Simulation summary

Calculations on an O atom (bonded to 2 In and 2 Zn; 3.37 Å from the defect) at an O vacancy (charge +2; the missing O was bonded to 1 Ga and 2 Zn; nearest metals Zn at 2.0 Å, Ga at 2.1 Å, Zn at 2.3 Å, In at 3.5 Å and Ga at 3.6 Å) in a-InGaZnO (In:Ga:Zn = 4:2:3) with HSE06 on r2SCAN geometries (remark: such values missed their lab check; a learned potential made the glass) yield a quadrupole coupling C_Q of ¹⁷O of -2.31 MHz.

Calculations on an O atom (bonded to 3 In and 1 Ga; 3.67 Å from the defect) at interstitial H (charge -1; as H on metal; nearest metals Ga at 1.6 Å, In at 2.5 Å, In at 2.8 Å, In at 3.1 Å and Ga at 3.2 Å) in amorphous InGaZnO4 with LAK on r2SCAN geometries (remark: such values missed their lab check; a learned potential made the glass; usually not the lowest form at this charge) yield a quadrupole coupling C_Q of ¹⁷O of 1.46 MHz.

Calculations on an O atom (bonded to 1 Ga and 2 Zn; 2.95 Å from the defect) at interstitial H (charge -1; as H on metal; nearest metals Zn at 1.6 Å, Zn at 1.8 Å, Zn at 1.9 Å, Zn at 3.3 Å and Zn at 3.4 Å) in a-Ga-Zn-O (cation ratio Ga:Zn = 1:5) with r2SCAN meta-GGA (remark: such values missed their lab check; a learned potential made the glass; usually not the lowest form at this charge) yield a quadrupole coupling C_Q of ¹⁷O of 5.03 MHz and a field-gradient asymmetry η of 0.18.

With r2SCAN meta-GGA, we obtain for an O atom (bonded to 1 In and 3 Zn; 3.13 Å from the defect) at an O vacancy (charge 0; the missing O was bonded to 2 In and 2 Zn; nearest metals Zn at 1.6 Å, Zn at 1.8 Å, In at 1.9 Å, In at 2.8 Å and Zn at 2.9 Å) in a-In-Zn-O (cation ratio In:Zn = 1:3) (remark: such values missed their lab check; a learned potential made the glass) a quadrupole coupling C_Q of ¹⁷O of 3.55 MHz and a field-gradient asymmetry η of 0.08.

Calculations on an O atom (bonded to 1 In and 2 Ga at 1.83 to 2.33 Å) in amorphous In-Ga-Zn oxide (In:Ga:Zn = 2:2:1) (defect-free, quenched sample 2) with HSE06 on r2SCAN geometries (remark: such values missed their lab check; a learned potential made the glass) yield a quadrupole coupling C_Q of ¹⁷O of -4.90 MHz.

Calculations on an O atom (of a hydroxyl; neighbours Ga at 1.86 Å (which has 4 O), Ga at 1.96 Å (5 O); H at 0.994 Å; 0.99 Å from the defect) at interstitial H (charge +1; as a hydroxyl; nearest metals Ga at 2.4 Å, Ga at 2.5 Å, Ga at 2.6 Å, Ga at 2.7 Å and Ga at 3.2 Å) in am-Ga₂O₃ with r2SCAN meta-GGA (remark: such values missed their lab check; a learned potential made the glass) yield a quadrupole coupling C_Q of ¹⁷O of 6.27 MHz and a field-gradient asymmetry η of 0.64.

With r2SCAN meta-GGA, we obtain for an O atom (bonded to 3 Ga at 1.85 to 1.97 Å) (the higher in coupling of 2 such) in a-Ga-Zn-O (cation ratio Ga:Zn = 5:1) (defect-free, quenched sample 2) (remark: such values missed their lab check; a learned potential made the glass) a quadrupole coupling C_Q of ¹⁷O of 6.02 MHz and a field-gradient asymmetry η of 0.44.

With HSE06 on r2SCAN geometries, we obtain for an O atom (bonded to 2 In and 1 Ga; 3.18 Å from the defect) at interstitial H (charge +1; as a hydroxyl; nearest metals Zn at 2.5 Å, In at 2.7 Å, Ga at 2.8 Å, Ga at 3.0 Å and In at 3.1 Å) in a-InGaZnO (In:Ga:Zn = 3:1:2) (remark: such values missed their lab check; a learned potential made the glass; the structure isn't a minimum in HSE06) a quadrupole coupling C_Q of ¹⁷O of 6.14 MHz.

Calculations on an O atom (bonded to 1 In and 2 Zn at 1.92 to 2.04 Å) in a-InGaZnO (In:Ga:Zn = 1:3:6) (defect-free, quenched sample 4) with HSE06 on r2SCAN geometries (remark: such values missed their lab check; a learned potential made the glass) yield a quadrupole coupling C_Q of ¹⁷O of 3.87 MHz.

With r2SCAN meta-GGA, we obtain for an O atom (neighbours Ga at 1.84 Å (which has 4 O), In at 2.08 Å (5 O), In at 2.14 Å (5 O), Zn at 2.32 Å (5 O); 2.85 Å from the defect) at an O vacancy holding two H (charge 0; as two H on metals; the missing O was bonded to 2 In, 1 Ga and 1 Zn; nearest metals Ga at 2.0 Å, In at 2.4 Å, Zn at 2.4 Å, In at 2.5 Å and In at 3.2 Å) in a-InGaZnO (In:Ga:Zn = 4:1:1) (remark: such values missed their lab check; a learned potential made the glass) a quadrupole coupling C_Q of ¹⁷O of -3.53 MHz and a field-gradient asymmetry η of 0.56.

With HSE06 on r2SCAN geometries, we obtain for an O atom (of a hydroxyl; neighbours Zn at 2.10 Å (which has 4 O), In at 2.18 Å (6 O), In at 2.35 Å (5 O); H at 0.996 Å; 1.0 Å from the defect) at interstitial H (charge +1; as a hydroxyl; nearest metals Zn at 2.2 Å, Zn at 2.5 Å, In at 2.6 Å, In at 2.8 Å and In at 2.8 Å) in a-InGaZnO (In:Ga:Zn = 1:1:2) (remark: such values missed their lab check; a learned potential made the glass) a quadrupole coupling C_Q of ¹⁷O of -4.28 MHz and a field-gradient asymmetry η of 0.59.

With LAK on r2SCAN geometries, we obtain for an O atom (bonded to 1 In, 1 Ga and 1 Zn; to 1 In, 1 Ga and 2 Zn without the defect; 1.74 Å from the defect) at an O vacancy (charge +2; the missing O was bonded to 1 In, 1 Ga and 1 Zn; nearest metals Ga at 1.9 Å, In at 2.1 Å, Zn at 2.3 Å, Zn at 3.2 Å and Zn at 3.3 Å) in amorphous In-Ga-Zn oxide (In:Ga:Zn = 1:1:4) (remark: such values missed their lab check; a learned potential made the glass; includes a lasting rearrangement of the glass) a quadrupole coupling C_Q of ¹⁷O of 4.50 MHz.